{"compound": "low-density a-InGaZnO₄ (ρ = 5.24 g/cm³)", "system": "Zn atom (bonded to 3 O; 2.88 Å from the defect) at interstitial H (charge +1; as a hydroxyl; nearest metals Ga at 2.4 Å, Zn at 2.7 Å, Zn at 2.9 Å, Zn at 2.9 Å and Ga at 3.1 Å)", "method": "HSE06 on r2SCAN geometries", "remark": "such values missed their lab check; a learned potential made the glass", "⁶⁷Zn quadrupole coupling C_Q (eQV_zz/h) [MHz]": 47.1}
{"compound": "non-crystalline In-Zn oxide of metal composition In:Zn = 1:3", "system": "Zn atom (bonded to 4 O; to 5 O without the defect; 3.93 Å from the defect) at an O vacancy holding one H (charge -1; as H on metal; the missing O was bonded to 1 In and 3 Zn; nearest metals In at 1.4 Å, Zn at 1.8 Å, Zn at 2.1 Å, Zn at 2.7 Å and Zn at 3.3 Å)", "method": "LAK on r2SCAN geometries", "remark": "such values missed their lab check; a learned potential made the glass; it may ionize in a larger cell; metals trap two of the electrons, and in HSE06 such forms are almost never as stable as charge +1; the sign means little, as η is near 1", "⁶⁷Zn quadrupole coupling C_Q (eQV_zz/h) [MHz]": -17.3}